{"formula": "CaAgF4", "sg": "I4/mcm", "xc": "r2SCAN shifted to the HSE06 gap", "direct absorption edge (α = 1 μm⁻¹) [eV]": 3.22, "theoretical onset energy in excess of the band gap Eg [eV]": 0.02, "direct absorption edge (α = 10 μm⁻¹) [eV]": 3.22, "direct contribution to the absorption coefficient at 589 nm [per μm]": 0.00, "limiting efficiency of a 0.5-micrometre-thick solar cell based on the direct absorption spectrum [%]": 1.0}
{"formula": "PdGa2Br4Cl4", "sg": "C2/m", "xc": "r2SCAN+rVV10 shifted to the HSE06 gap", "direct absorption edge (α = 1 μm⁻¹) [eV]": 2.94, "theoretical onset energy in excess of the band gap Eg [eV]": 0.05, "direct absorption edge (α = 10 μm⁻¹) [eV]": 3.83, "direct contribution to the absorption coefficient at 589 nm [per μm]": 0.00, "limiting efficiency of a 0.5-micrometre-thick solar cell based on the direct absorption spectrum [%]": 3.2}
{"formula": "Ba3B6O11F2", "sg": "P21", "xc": "r2SCAN shifted to the HSE06 gap", "direct absorption edge (α = 1 μm⁻¹) [eV]": 7.59, "theoretical onset energy in excess of the band gap Eg [eV]": 0.51, "direct absorption edge (α = 10 μm⁻¹) [eV]": 8.41, "direct contribution to the absorption coefficient at 589 nm [per μm]": 0.00, "limiting efficiency of a 0.5-micrometre-thick solar cell based on the direct absorption spectrum [%]": 0.0}
{"formula": "NaTlPbCl6 (sodium thallium lead chloride)", "sg": "P-31c", "xc": "r2SCAN+rVV10 shifted to the HSE06 gap", "direct absorption edge (α = 1 μm⁻¹) [eV]": 3.15, "theoretical onset energy in excess of the band gap Eg [eV]": 0.07, "direct absorption edge (α = 10 μm⁻¹) [eV]": 3.16, "direct contribution to the absorption coefficient at 589 nm [per μm]": 0.00, "limiting efficiency of a 0.5-micrometre-thick solar cell based on the direct absorption spectrum [%]": 2.2}
{"formula": "K6AuBr5 (potassium gold bromide)", "sg": "C2/m", "xc": "r2SCAN+rVV10 shifted to the HSE06 gap", "direct absorption edge (α = 1 μm⁻¹) [eV]": 4.65, "theoretical onset energy in excess of the band gap Eg [eV]": 0.03, "direct absorption edge (α = 10 μm⁻¹) [eV]": 4.69, "direct contribution to the absorption coefficient at 589 nm [per μm]": 0.00, "limiting efficiency of a 0.5-micrometre-thick solar cell based on the direct absorption spectrum [%]": 0.0}
{"formula": "C6H8O4", "sg": "P1", "xc": "r2SCAN+rVV10 shifted to the HSE06 gap", "direct absorption edge (α = 1 μm⁻¹) [eV]": 4.94, "theoretical onset energy in excess of the band gap Eg [eV]": 0.22, "direct absorption edge (α = 10 μm⁻¹) [eV]": 5.41, "direct contribution to the absorption coefficient at 589 nm [per μm]": 0.00, "limiting efficiency of a 0.5-micrometre-thick solar cell based on the direct absorption spectrum [%]": 0.0}
{"formula": "TlPbPrBr6 (thallium lead praseodymium bromide)", "sg": "P-31c", "xc": "r2SCAN+rVV10 shifted to the HSE06 gap", "remark": "4f levels left out", "direct absorption edge (α = 1 μm⁻¹) [eV]": 4.42, "theoretical onset energy in excess of the band gap Eg [eV]": 0.20, "direct absorption edge (α = 10 μm⁻¹) [eV]": 4.64, "direct contribution to the absorption coefficient at 589 nm [per μm]": 0.00, "limiting efficiency of a 0.5-micrometre-thick solar cell based on the direct absorption spectrum [%]": 0.0}
{"formula": "C14H20O4", "sg": "P-1", "xc": "r2SCAN+rVV10 shifted to the HSE06 gap", "direct absorption edge (α = 1 μm⁻¹) [eV]": 6.03, "theoretical onset energy in excess of the band gap Eg [eV]": 0.10, "direct absorption edge (α = 10 μm⁻¹) [eV]": 6.90, "direct contribution to the absorption coefficient at 589 nm [per μm]": 0.00, "limiting efficiency of a 0.5-micrometre-thick solar cell based on the direct absorption spectrum [%]": 0.0}
{"formula": "K2CuSbCl6", "sg": "P1", "xc": "r2SCAN+rVV10 shifted to the HSE06 gap", "direct absorption edge (α = 1 μm⁻¹) [eV]": 3.21, "theoretical onset energy in excess of the band gap Eg [eV]": 0.15, "direct absorption edge (α = 10 μm⁻¹) [eV]": 3.29, "direct contribution to the absorption coefficient at 589 nm [per μm]": 0.00, "limiting efficiency of a 0.5-micrometre-thick solar cell based on the direct absorption spectrum [%]": 2.6}
{"formula": "NaCa2NpO6 (sodium calcium neptunium oxide)", "sg": "R3", "xc": "r2SCAN shifted to the HSE06 gap with spin–orbit coupling", "direct absorption edge (α = 1 μm⁻¹) [eV]": 2.95, "theoretical onset energy in excess of the band gap Eg [eV]": 0.02, "direct absorption edge (α = 10 μm⁻¹) [eV]": 4.37, "direct contribution to the absorption coefficient at 589 nm [per μm]": 0.00, "limiting efficiency of a 0.5-micrometre-thick solar cell based on the direct absorption spectrum [%]": 4.2}
{"formula": "C14H14Br2N6O", "sg": "P-1", "xc": "r2SCAN+rVV10 shifted to the HSE06 gap", "direct absorption edge (α = 1 μm⁻¹) [eV]": 3.83, "theoretical onset energy in excess of the band gap Eg [eV]": 0.03, "direct absorption edge (α = 10 μm⁻¹) [eV]": 3.90, "direct contribution to the absorption coefficient at 589 nm [per μm]": 0.00, "limiting efficiency of a 0.5-micrometre-thick solar cell based on the direct absorption spectrum [%]": 0.2}
{"formula": "BaCuF4 (barium copper fluoride)", "sg": "I4/mcm", "xc": "r2SCAN shifted to the HSE06 gap", "direct absorption edge (α = 1 μm⁻¹) [eV]": 5.53, "theoretical onset energy in excess of the band gap Eg [eV]": 0.10, "direct absorption edge (α = 10 μm⁻¹) [eV]": 5.55, "direct contribution to the absorption coefficient at 589 nm [per μm]": 0.00, "limiting efficiency of a 0.5-micrometre-thick solar cell based on the direct absorption spectrum [%]": 0.0}
{"formula": "C2H12N2O16S3U2", "sg": "P1", "xc": "r2SCAN+rVV10 shifted to the HSE06 gap", "direct absorption edge (α = 1 μm⁻¹) [eV]": 4.36, "theoretical onset energy in excess of the band gap Eg [eV]": 0.09, "direct absorption edge (α = 10 μm⁻¹) [eV]": 4.58, "direct contribution to the absorption coefficient at 589 nm [per μm]": 0.00, "limiting efficiency of a 0.5-micrometre-thick solar cell based on the direct absorption spectrum [%]": 0.0}
{"formula": "CsK2MnCl5 (cesium potassium manganese chloride)", "sg": "I4/mcm", "xc": "r2SCAN+U+rVV10 shifted to the HSE06 gap", "direct absorption edge (α = 1 μm⁻¹) [eV]": 5.73, "theoretical onset energy in excess of the band gap Eg [eV]": 0.08, "direct absorption edge (α = 10 μm⁻¹) [eV]": 6.77, "direct contribution to the absorption coefficient at 589 nm [per μm]": 0.00, "limiting efficiency of a 0.5-micrometre-thick solar cell based on the direct absorption spectrum [%]": 0.0}
{"formula": "K5Eu2Si4O13F", "sg": "P21/m", "xc": "r2SCAN shifted to the HSE06 gap", "direct absorption edge (α = 1 μm⁻¹) [eV]": 3.59, "theoretical onset energy in excess of the band gap Eg [eV]": 0.25, "direct absorption edge (α = 10 μm⁻¹) [eV]": 9.12, "direct contribution to the absorption coefficient at 589 nm [per μm]": 0.00, "limiting efficiency of a 0.5-micrometre-thick solar cell based on the direct absorption spectrum [%]": 1.0}
{"formula": "KLa(NH2)4", "sg": "C2/c", "xc": "r2SCAN shifted to the HSE06 gap", "direct absorption edge (α = 1 μm⁻¹) [eV]": 4.36, "theoretical onset energy in excess of the band gap Eg [eV]": 0.34, "direct absorption edge (α = 10 μm⁻¹) [eV]": 5.41, "direct contribution to the absorption coefficient at 589 nm [per μm]": 0.00, "limiting efficiency of a 0.5-micrometre-thick solar cell based on the direct absorption spectrum [%]": 0.0}
{"formula": "SrRh2O4 (strontium rhodium oxide)", "sg": "Pmmn", "xc": "r2SCAN shifted to the HSE06 gap", "direct absorption edge (α = 1 μm⁻¹) [eV]": 3.32, "theoretical onset energy in excess of the band gap Eg [eV]": 0.13, "direct absorption edge (α = 10 μm⁻¹) [eV]": 3.78, "direct contribution to the absorption coefficient at 589 nm [per μm]": 0.00, "limiting efficiency of a 0.5-micrometre-thick solar cell based on the direct absorption spectrum [%]": 2.2}
{"formula": "K3Lu(PO4)2", "sg": "P21/m", "xc": "r2SCAN shifted to the HSE06 gap", "direct absorption edge (α = 1 μm⁻¹) [eV]": 7.79, "theoretical onset energy in excess of the band gap Eg [eV]": 0.92, "direct absorption edge (α = 10 μm⁻¹) [eV]": 8.20, "direct contribution to the absorption coefficient at 589 nm [per μm]": 0.00, "limiting efficiency of a 0.5-micrometre-thick solar cell based on the direct absorption spectrum [%]": 0.0}
{"formula": "CsBiCdCl6 (cesium bismuth cadmium chloride)", "sg": "P312", "xc": "r2SCAN+rVV10 shifted to the HSE06 gap", "direct absorption edge (α = 1 μm⁻¹) [eV]": 5.11, "theoretical onset energy in excess of the band gap Eg [eV]": 0.05, "direct absorption edge (α = 10 μm⁻¹) [eV]": 5.18, "direct contribution to the absorption coefficient at 589 nm [per μm]": 0.00, "limiting efficiency of a 0.5-micrometre-thick solar cell based on the direct absorption spectrum [%]": 0.0}
{"formula": "PbSnV2O8", "sg": "C2/m", "xc": "r2SCAN shifted to the HSE06 gap", "direct absorption edge (α = 1 μm⁻¹) [eV]": 4.30, "theoretical onset energy in excess of the band gap Eg [eV]": 0.08, "direct absorption edge (α = 10 μm⁻¹) [eV]": 4.59, "direct contribution to the absorption coefficient at 589 nm [per μm]": 0.00, "limiting efficiency of a 0.5-micrometre-thick solar cell based on the direct absorption spectrum [%]": 0.0}
{"formula": "Pr(SO4)Cl", "sg": "P21/c", "xc": "r2SCAN shifted to the HSE06 gap", "remark": "4f levels left out", "direct absorption edge (α = 1 μm⁻¹) [eV]": 6.69, "theoretical onset energy in excess of the band gap Eg [eV]": 0.42, "direct absorption edge (α = 10 μm⁻¹) [eV]": 7.02, "direct contribution to the absorption coefficient at 589 nm [per μm]": 0.00, "limiting efficiency of a 0.5-micrometre-thick solar cell based on the direct absorption spectrum [%]": 0.0}
{"formula": "TlPdGaF6 (thallium palladium gallium fluoride)", "sg": "P312", "xc": "r2SCAN shifted to the HSE06 gap", "direct absorption edge (α = 1 μm⁻¹) [eV]": 3.84, "theoretical onset energy in excess of the band gap Eg [eV]": 0.06, "direct absorption edge (α = 10 μm⁻¹) [eV]": 6.26, "direct contribution to the absorption coefficient at 589 nm [per μm]": 0.00, "limiting efficiency of a 0.5-micrometre-thick solar cell based on the direct absorption spectrum [%]": 0.2}
{"formula": "Na2PbP2O7", "sg": "P-1", "xc": "r2SCAN shifted to the HSE06 gap with spin–orbit coupling", "direct absorption edge (α = 1 μm⁻¹) [eV]": 5.31, "theoretical onset energy in excess of the band gap Eg [eV]": 0.02, "direct absorption edge (α = 10 μm⁻¹) [eV]": 5.47, "direct contribution to the absorption coefficient at 589 nm [per μm]": 0.00, "limiting efficiency of a 0.5-micrometre-thick solar cell based on the direct absorption spectrum [%]": 0.0}
{"formula": "C22H24O8", "sg": "P-1", "xc": "r2SCAN+rVV10 shifted to the HSE06 gap", "direct absorption edge (α = 1 μm⁻¹) [eV]": 4.17, "theoretical onset energy in excess of the band gap Eg [eV]": 0.08, "direct absorption edge (α = 10 μm⁻¹) [eV]": 4.34, "direct contribution to the absorption coefficient at 589 nm [per μm]": 0.00, "limiting efficiency of a 0.5-micrometre-thick solar cell based on the direct absorption spectrum [%]": 0.0}
{"formula": "Na3NpO4(OH)2", "sg": "Fdd2", "xc": "r2SCAN shifted to the HSE06 gap", "direct absorption edge (α = 1 μm⁻¹) [eV]": 4.40, "theoretical onset energy in excess of the band gap Eg [eV]": 0.82, "direct absorption edge (α = 10 μm⁻¹) [eV]": 4.72, "direct contribution to the absorption coefficient at 589 nm [per μm]": 0.00, "limiting efficiency of a 0.5-micrometre-thick solar cell based on the direct absorption spectrum [%]": 0.4}
{"formula": "Cd(SeH)Br", "sg": "C2/m", "xc": "r2SCAN+rVV10 shifted to the HSE06 gap", "direct absorption edge (α = 1 μm⁻¹) [eV]": 3.38, "theoretical onset energy in excess of the band gap Eg [eV]": 0.27, "direct absorption edge (α = 10 μm⁻¹) [eV]": 4.07, "direct contribution to the absorption coefficient at 589 nm [per μm]": 0.00, "limiting efficiency of a 0.5-micrometre-thick solar cell based on the direct absorption spectrum [%]": 1.6}
{"formula": "C16H18N2O3S", "sg": "P-1", "xc": "r2SCAN+rVV10 shifted to the HSE06 gap", "direct absorption edge (α = 1 μm⁻¹) [eV]": 3.50, "theoretical onset energy in excess of the band gap Eg [eV]": 0.03, "direct absorption edge (α = 10 μm⁻¹) [eV]": 3.69, "direct contribution to the absorption coefficient at 589 nm [per μm]": 0.00, "limiting efficiency of a 0.5-micrometre-thick solar cell based on the direct absorption spectrum [%]": 1.2}
{"formula": "C5H4N2O3S2", "sg": "P-1", "xc": "r2SCAN+rVV10 shifted to the HSE06 gap", "direct absorption edge (α = 1 μm⁻¹) [eV]": 3.37, "theoretical onset energy in excess of the band gap Eg [eV]": 0.32, "direct absorption edge (α = 10 μm⁻¹) [eV]": 3.63, "direct contribution to the absorption coefficient at 589 nm [per μm]": 0.00, "limiting efficiency of a 0.5-micrometre-thick solar cell based on the direct absorption spectrum [%]": 1.8}
{"formula": "Bi3InO6", "sg": "R-3", "xc": "r2SCAN shifted to the HSE06 gap", "direct absorption edge (α = 1 μm⁻¹) [eV]": 3.42, "theoretical onset energy in excess of the band gap Eg [eV]": 0.04, "direct absorption edge (α = 10 μm⁻¹) [eV]": 3.77, "direct contribution to the absorption coefficient at 589 nm [per μm]": 0.00, "limiting efficiency of a 0.5-micrometre-thick solar cell based on the direct absorption spectrum [%]": 1.6}
{"formula": "CaMgBr4", "sg": "C2/m", "xc": "r2SCAN+rVV10 shifted to the HSE06 gap", "direct absorption edge (α = 1 μm⁻¹) [eV]": 5.45, "theoretical onset energy in excess of the band gap Eg [eV]": 0.15, "direct absorption edge (α = 10 μm⁻¹) [eV]": 6.20, "direct contribution to the absorption coefficient at 589 nm [per μm]": 0.00, "limiting efficiency of a 0.5-micrometre-thick solar cell based on the direct absorption spectrum [%]": 0.0}
{"formula": "Na4Y3BiO8 (sodium yttrium bismuth oxide)", "sg": "R-3m", "xc": "r2SCAN shifted to the HSE06 gap with spin–orbit coupling", "direct absorption edge (α = 1 μm⁻¹) [eV]": 3.99, "theoretical onset energy in excess of the band gap Eg [eV]": 0.23, "direct absorption edge (α = 10 μm⁻¹) [eV]": 3.99, "direct contribution to the absorption coefficient at 589 nm [per μm]": 0.00, "limiting efficiency of a 0.5-micrometre-thick solar cell based on the direct absorption spectrum [%]": 0.0}
{"formula": "Ce2SeCl2F2", "sg": "R-3m", "xc": "r2SCAN+rVV10 shifted to the HSE06 gap", "direct absorption edge (α = 1 μm⁻¹) [eV]": 3.65, "theoretical onset energy in excess of the band gap Eg [eV]": 0.00, "direct absorption edge (α = 10 μm⁻¹) [eV]": 5.58, "direct contribution to the absorption coefficient at 589 nm [per μm]": 0.00, "limiting efficiency of a 0.5-micrometre-thick solar cell based on the direct absorption spectrum [%]": 0.5}